| Formula | Symmetry | System | Theory | Cell parameter a [Å] | Cell length b [Å] | c [Å] | ρ_calc [g/cm3] | ⟨dNN⟩ [Å] | d_min(Zr–first shell) [Å] |
|---|---|---|---|---|---|---|---|---|---|
| HfZr₅N₆ | #8 | ε_biax = -1.6% in the (001) plane | PBEsol | 11.96 | 3.107 | 7.790 | 8.661 | 2.234 | 2.235 |